Simulation summary

At the r2SCAN level, an In atom (neighbours O at 2.10, 2.11, 2.12, 2.14 and 2.35 Å; nearest metal Zn at 2.99 Å; 4.77 Å from the defect) at an O vacancy (charge +1; the missing O was bonded to 2 In and 1 Ga; nearest metals Ga at 1.8 Å, In at 2.4 Å, In at 3.0 Å, Zn at 3.1 Å and In at 3.4 Å) in low-density non-crystalline InGaZnO4 (mass density 5.53 g/cm³) (remark: a learned potential made the glass; it may ionize in a larger cell; this form is never the stable one in HSE06) shows an atomic s spin population ρ_s in the PAW sphere of 0.005 electrons, a p-projected spin density integrated over the atomic PAW sphere of 0.002 electrons and a d-orbital spin population in the atom's PAW sphere of 0.000 electrons.